Calculated properties

## aqueous In(OH)2(H2O)-OGa(OH)2(H2O), before any attack on the bond shown by the dash
B3LYP-D4/C-PCM results
length of the In–O bond to the leaving group: 2.148 Å